Calculated properties

| Formula | System | Functional | Remark | Result |
|---|---|---|---|---|
| Si(111), with one H on each top Si atom | etch step (*Si)Si(OH)3 + HF(g) → *SiH + SiF(OH)3(g) (HF breaking the last Si-Si back bond; once the site has reacted with 2 H2O), 1.15 nm² cell | transition-state theory on RPBE//r2SCAN+rVV10 | r2SCAN+rVV10 missed its lab check on barriers | log10 of the rate in s⁻¹ at which a free site reacts over the barrier with the gas at 1 Torr, 25 °C -21.9; log10 of the rate in s⁻¹ at which a free site reacts over the barrier with the gas at 1 Torr, 250 °C -11.5; log10 of the rate in s⁻¹ at which a free site reacts over the barrier with the gas at 1 Torr, 600 °C -5.9; lg(k/s⁻¹) at 25 °C, reactant already adsorbed -15.9; lg(k/s⁻¹) at 250 °C, reactant already adsorbed -3.8 |
| α-quartz SiO2(0001) with 9.7 geminal silanols per nm² | etch step (*O)2SiF2 + SF4(g) → (*O)SiF3 + *OSF3 (SF4 breaking the Si-O back bond), 1.44 nm² cell | transition-state theory on HSE06-D3(BJ)//r2SCAN+rVV10 | r2SCAN+rVV10 missed its lab check on barriers | log base 10 of the number of barrier crossings per second per open site from the gas at 25 °C and 1 Torr -35.4; log base 10 of the number of barrier crossings per second per open site from the gas at 250 °C and 1 Torr -20.3; log base 10 of the number of barrier crossings per second per open site from the gas at 600 °C and 1 Torr -12.1; log10 of the rate constant in s⁻¹ for passage from the adsorbed state through the TS at 25 °C -31.6; log10 of the rate constant in s⁻¹ for passage from the adsorbed state through the TS at 250 °C -13.4; log10 of the rate constant in s⁻¹ for passage from the adsorbed state through the TS at 600 °C -3.7 |